{"formula": "orthorhombic MgPtAl₂", "sg": "Cmcm", "case": "element: Pt", "xc": "PBEsol, harmonic", "DFT-PBEsol per-axis ⟨u²⟩^(1/2) of Pt at T = 298 K [Å]": 0.072}
{"formula": "orthorhombic ReRhPt", "sg": "Pnma", "case": "element: Pt", "xc": "PBEsol, harmonic", "DFT-PBEsol per-axis ⟨u²⟩^(1/2) of Pt at T = 298 K [Å]": 0.048}